| Compound | Symmetry | Case | Theory | Result | observed |
|---|---|---|---|---|---|
| Pd5InAl intermetallic | P4/mmm | - | r2SCAN | net magnetic moment 0.0 μB per atom | - |
| Zn2P2S6 | C2/m | - | r²SCAN+D4 | distance from the holes' edge to the other spin's 0.00 eV | - |
| NaInI4 | Pmn21 | - | r²SCAN+rVV10 | lowest optical vibration at Γ 16 cm⁻¹; highest vibration at Γ, with the longitudinal shift 203 cm⁻¹ | - |
| Tl2CdSiTe4 | I-42m | - | PBEsol | electronic permittivity 13.97; lowest optical vibration at Γ 25 cm⁻¹; highest vibration at Γ, with the longitudinal shift 334 cm⁻¹; mean Born charge of Tl 2.56 e; largest principal refractive index 3.75 | - |
| thorium protactinium carbide ThPaC2 | R-3m | - | PBEsol, Reuss's bound at 300 K | Reuss bulk modulus at 300 K by PBEsol 154.1 GPa | - |
| chalcostibite CuSbS2 | - | - | r²SCAN+rVV10 | net magnetic moment 0.0 μB per atom | - |
| Sn9P8S | I4/mmm | (110) surface, another cut | PBEsol | surface energy 0.5 J/m² | - |
| scandium niobium gallium silicide ScNb4GaSi3 | P-1 | - | a learned potential, which relaxed it where DFT didn't | volume, as a learned potential alone relaxes it 16.31 Å³ per atom; formation energy, as a learned potential alone relaxes it -0.691 eV per atom; energy above rivals, as a learned potential alone relaxes it 35 meV per atom | - |
| InOCl | Pmmn | - | optB86b-vdW | volume 20 Å³ per atom | - |
| Rh2O3(II) | - | - | r2SCAN | formation energy -0.9 eV per atom | Rh2O3 (phase not stated): formation enthalpy -383 kJ/mol (298 K) |
| lanthanum beryllium nitride La2BeN2 | I4/mmm | - | r2SCAN | volume 16 Å³ per atom | - |
| Hg4SiSe6 | Cc | - | HSE06 | computed band gap 0.7 eV | - |